Crystal	Symmetry	Functional	Result
Tl3Bi2O4Cl3	#123	r²SCAN+rVV10	crystallographic density Dx 8.24 g/cm^3; decomposition energy (negative if stable) -10 meV per atom; cohesion energy 3.54 eV atom⁻¹
La2ReO5	#87	PBE	crystallographic density Dx 7.39 g/cm^3; decomposition energy (negative if stable) -48 meV per atom; cohesion energy 6.81 eV atom⁻¹
Ti4GeC3	#194	r2SCAN	crystallographic density Dx 5.30 g/cm^3; decomposition energy (negative if stable) -3 meV per atom; cohesion energy 6.64 eV atom⁻¹; DOS at EF 0.30 per eV per atom
CaNi3	R-3m	PBE	crystallographic density Dx 6.13 g/cm^3; decomposition energy (negative if stable) -7 meV per atom; cohesion energy 4.21 eV atom⁻¹; DOS at EF 0.78 per eV per atom